DFT results

When the interface of In$_{x}$Ga$_{1-x}$As (x = 0.75) with In$_{0.5}$Al$_{0.1875}$Ga$_{0.3125}$As, (110) orientation, at the in-plane lattice constant of In$_{0.5}$Al$_{0.5}$As is calculated with HSE06 + spin-orbit coupling, the conduction band offset (second layer relative to the first layer) is 0.259 eV, the valence band offset (first layer relative to the second layer) is 0.206 eV, the calculated band gap E$_{g}$ of the first layer is 0.477 eV and the calculated band gap E$_{g}$ of the second layer is 0.942 eV.
We ran HSE06 + spin-orbit coupling on the interface of Ge with Al$_{x}$Ga$_{1-x}$As (x = 0.375), (110) orientation, at the in-plane lattice constant of GaAs (remark: this method failed a lab check: barrier for electrons) and found that its conduction band offset (second layer relative to the first layer) is 0.259 eV.
We ran HSE06 + spin-orbit coupling on the interface of InAs$_{1-x}$Sb$_{x}$ (x = 0.875) with In$_{x}$Ga$_{1-x}$Sb (x = 0.9375), (001) orientation, at the in-plane lattice constant of In$_{0.9375}$Ga$_{0.0625}$Sb (remark: a layer has next to no gap) and found that its conduction band offset (second layer relative to the first layer) is 0.143 eV, its valence band offset (first layer relative to the second layer) is -0.0230 eV, its calculated band gap E$_{g}$ of the first layer is -0.0568 eV and its calculated band gap E$_{g}$ of the second layer is 0.0628 eV.
When In0.125Ga0.875As/In0.5625Ga0.4375As0.625P0.375 on GaAs(001) is calculated with HSE06 + spin-orbit coupling, the conduction band offset (second layer relative to the first layer) is -0.0637 eV, the valence band offset (first layer relative to the second layer) is 0.0572 eV, the calculated band gap E$_{g}$ of the first layer is 1.09 eV and the calculated band gap E$_{g}$ of the second layer is 1.08 eV.
We ran HSE06 + spin-orbit coupling on the interface of CdSe with Zn$_{x}$Cd$_{1-x}$Te (x = 0.75), (001) orientation, at the in-plane lattice constant of ZnTe and found that its conduction band offset (second layer relative to the first layer) is 1.18 eV, its valence band offset (first layer relative to the second layer) is -0.842 eV, its calculated band gap E$_{g}$ of the first layer is 1.38 eV and its calculated band gap E$_{g}$ of the second layer is 1.71 eV.
We ran HSE06 + spin-orbit coupling on the interface of GaSb with In$_{0.9375}$Al$_{0.0625}$As$_{0.4375}$Sb$_{0.5625}$, (001) orientation, at the in-plane lattice constant of In$_{0.9375}$Al$_{0.0625}$As$_{0.4375}$Sb$_{0.5625}$ and found that its conduction band offset (second layer relative to the first layer) is -0.336 eV, its valence band offset (first layer relative to the second layer) is 0.321 eV, its calculated band gap E$_{g}$ of the first layer is 0.135 eV and its calculated band gap E$_{g}$ of the second layer is 0.120 eV.
When the interface of β-(In$_{x}$Ga$_{1-x}$)$_{2}$O$_{3}$ (x = 0.25) with β-Ga$_{2}$O$_{3}$, ($\bar{2}$01) orientation, at the in-plane lattice constant of β-In$_{0.25}$Ga$_{1.75}$O$_{3}$ is calculated with a dielectric-dependent hybrid + spin-orbit coupling, the conduction band offset (second layer relative to the first layer) is 0.0403 eV, the calculated band gap E$_{g}$ of the first layer is 4.54 eV and the calculated band gap E$_{g}$ of the second layer is 4.80 eV.
We ran HSE06 + spin-orbit coupling on the interface of Al$_{0.25}$Ga$_{0.75}$As$_{0.5}$P$_{0.5}$ with In$_{0.125}$Al$_{0.1875}$Ga$_{0.6875}$As, (001) orientation, at the in-plane lattice constant of GaAs and found that its conduction band offset (second layer relative to the first layer) is -0.176 eV, its valence band offset (first layer relative to the second layer) is -0.248 eV, its calculated band gap E$_{g}$ of the first layer is 1.81 eV and its calculated band gap E$_{g}$ of the second layer is 1.38 eV.